Compound; Space group; System; Functional; Remark; Result
Ba2CdZnO2S2; P3m1; (11-20) surface, 6.1 Å film; HISS; -; computed band gap 3.77 eV
Pt5Ag7; Pm, No. 6; -; DFT (r2SCAN); -; "lattice constant a 8.054 Å; lattice constant b 2.811 Å; lattice constant c 8.627 Å"
Sn2TiO4; P4_2/mbc, No. 135; C atom occupying an O lattice site (next to 1 Sn and 2 Ti), 1/16 substitution; hybrid DFT (HSE06); -; computed gap between filled and empty levels 0.755 eV
ThCdNAs; R-3m, No. 166; neutral missing As atom, 32-atom supercell; DFT (PBEsol); doubtful; "net spin moment of the cell 0.394 μB; largest spin moment on one atom 0.031 μB"